Computed values

[RPBE] pentamolybdenum trisilicide (I4/mcm), single Si self-diffusion hop by the vacancy mechanism, 2.45 Å jump with fractional vector 0, 0, -0.5, from the 4a Si site to an equivalent one (remark: not checked against measurements): activation barrier for the jump = 0.84 eV
[DFT (PBEsol)] copper (Fm-3m), impurity-diffusion jump of one germanium atom into a neighboring copper vacancy, 2.53 Å jump with fractional vector 0, 0.5, 0.5 (remark: not checked against measurements): activation barrier for the jump = 0.53 eV
[DFT (PBEsol)] molybdenum (Im-3m), impurity-diffusion jump of one tantalum atom into a neighboring molybdenum vacancy, 2.73 Å jump with fractional vector 0.5, 0.5, 0.5 (remark: not checked against measurements): activation barrier for the jump = 1.30 eV
[DFT (r2SCAN)] tantalum (Im-3m), impurity-diffusion jump of one manganese atom into a neighboring tantalum vacancy, 2.86 Å jump with fractional vector 0.5, 0.5, 0.5 (remark: not checked against measurements): activation barrier for the jump = 0.83 eV
[DFT (r2SCAN)] niobium (Im-3m), impurity-diffusion jump of one molybdenum atom into a neighboring niobium vacancy, 2.86 Å jump with fractional vector 0.5, 0.5, 0.5 (remark: not checked against measurements): activation barrier for the jump = 0.96 eV
[RPBE] Ru (P63/mmc), jump of one solute Re atom into a neighboring Ru vacancy, 2.64 Å jump with fractional vector 0.33, 0.67, 0.5 (remark: not checked against measurements): activation barrier for the jump = 2.21 eV
[DFT (r2SCAN)] Al8Mo3 (C2/m), single Al self-diffusion hop by the vacancy mechanism, 2.68 Å jump with fractional vector -0.05, -0.5, 0.18, from the 4i Al site whose nearest neighbor is Al at 2.68 Å to the 4i Al site whose nearest neighbor is Al at 2.68 Å, cell with β = 101° (remark: not checked against measurements): activation barrier for the jump = 0.37 eV, energy barrier for the reverse jump = 0.89 eV
[RPBE] iridium (Fm-3m), impurity-diffusion jump of one chromium atom into a neighboring iridium vacancy, 2.72 Å jump with fractional vector 0, 0.5, 0.5 (remark: not checked against measurements): activation barrier for the jump = 1.61 eV
[DFT (PBEsol)] OsAl (Pm-3m), single Al self-diffusion hop by the vacancy mechanism, 3 Å jump with fractional vector 1, 0, 0 (remark: not checked against measurements): activation barrier for the jump = 2.47 eV
[DFT (r2SCAN)] Al3Zr (I4/mmm), jump of one host Zr atom into a neighboring Zr vacancy, 4.09 Å jump with fractional vector 0, 0, -0.24, D023 structure (remark: not checked against measurements; may depend on the cell's size; the crystal distorts easily, so it may depend on the cell; another atom leaves its site on the way): activation barrier for the jump = 5.94 eV
[DFT (PBEsol)] Os2Al3 (I4/mmm), single Os self-diffusion hop by the vacancy mechanism, 3.03 Å jump with fractional vector 0, 0, 0.21 (remark: not checked against measurements): activation barrier for the jump = 2.47 eV
[DFT (r2SCAN)] gold (Fm-3m), impurity-diffusion jump of one magnesium atom into a neighboring gold vacancy, 2.92 Å jump with fractional vector 0, 0.5, 0.5 (remark: not checked against measurements): activation barrier for the jump = 0.43 eV
[RPBE] LiAl (Fd-3m), jump of one host Li atom into a neighboring Li vacancy, 2.75 Å jump with fractional vector -0.25, 0.25, 0.25 (remark: not checked against measurements): activation barrier for the jump = 0.10 eV
[DFT (r2SCAN)] Pd2Si (P-62m), jump of one host Pd atom into a neighboring Pd vacancy, 2.82 Å jump with fractional vector -0.34, 0, 0.5, from the 3f Pd site to the 3g Pd site (remark: not checked against measurements; the crystal distorts easily, so it may depend on the cell): activation barrier for the jump = 0.78 eV, energy barrier for the reverse jump = 0.77 eV
[DFT (r2SCAN)] platinum dialuminide (Fm-3m), single Pt self-diffusion hop by the vacancy mechanism, 4.18 Å jump with fractional vector 0, 0.5, 0.5 (remark: not checked against measurements; the jump passes through an intermediate minimum): activation barrier for the jump = 2.90 eV
[DFT (PBEsol)] aluminum (Fm-3m), impurity-diffusion jump of one palladium atom into a neighboring aluminum vacancy, 2.83 Å jump with fractional vector 0, 0.5, 0.5 (remark: not checked against measurements): activation barrier for the jump = 0.88 eV